Computed values

* WTi2SiO8 [Pm]: DFT (PBEsol) cell volume per atom 9.9 A^3/atom
* ZnSnO3 [R3c], -3.6% (0001) biaxial strain: rev-vdW-DF2 cell volume per atom 11.3 A^3/atom
* La2Mn3AuSi4 [P-4m2]: DFT (r2SCAN) (remark: doubtful) cell volume per atom 19.0 A^3/atom
* Hf4ZrC2N3 [Imm2]: DFT (PBE) cell volume per atom 12.2 A^3/atom